Simulation summary

Ba2P [Cmce], Se(P) center, 1 of 8 replaced
functional: SCAN+rVV10
remark: doubtful: it includes the strain energy of another functional's geometry
substitutional energy: -1.47 eV

AsSBr [P21/m], Si substituting for As, 1 in 8
functional: PET-OMat-S (machine-learned potential)
remark: doubtful: it includes the strain energy of another functional's geometry
substitutional energy: 0.04 eV